Computed values

amorphous SiO₂ with 4.1 OH/nm², band of the torsion of CH3 bonded to N (mixed with the antisymmetric Hf-N stretch of N bonded to two C and Hf; rock of CH3 bonded to N; one mode per cell) at the reacting site before the step O-H* + O-Hf(C5H5)(NMe2)2* → (O)2Hf(C5H5)(NMe2)* + HNMe2 (earlier: HfCp(NMe2)3 binds at O-H and loses NMe2 as HNMe2), 1.5 nm² cell
functional: DFT-PBEsol
remark: not checked against measurements; one small patch, and a learned potential made the glass
integrated IR absorption intensity per cell, polarised along the surface normal: 0.2 km/mol